Simulation summary

OFR2 run on ordered Mg2Si0.25Ge0.75O4 (space group Pm) (remark: doubtful: it includes the strain energy of another functional's geometry) finished: energy of mixing ΔE_mix (reference states: Mg2SiO4 and Mg2GeO4, both in space group Pnma) = 2.204 meV per atom